Calculated properties

crystal & space group & case & functional & remark & result \\
\hline
alpha-oxygen (O) & - & +2% axial strain in the [010] direction & rev-vdW-DF2 & doubtful: a reported test of magnetic order or of stability may not show what is said of it & magnetic moment 1.00 Bohr magnetons per atom \\
NiCo$_{5}$MoTa & P4/mmm, #123 & - & PET-OMat-S (machine-learned potential) & - & heat of formation -0.14 eV per atom \\